Computed values

| formula | system | method | remark | quadrupole coupling C_Q of ⁶⁷Zn [MHz] |
|---|---|---|---|---|
| amorphous Ga-Zn oxide (Ga:Zn = 2:1) | Zn atom (bonded to 4 O; 3.50 Å from the defect) at interstitial H (charge -1; as a hydroxyl; nearest metals Ga at 2.5 Å, Zn at 2.6 Å, Ga at 2.7 Å, Zn at 2.7 Å and Zn at 2.9 Å) | HSE06 on r2SCAN geometries | such values missed their lab check; a learned potential made the glass; metals trap two of the electrons; includes a lasting rearrangement of the glass | 11.2 |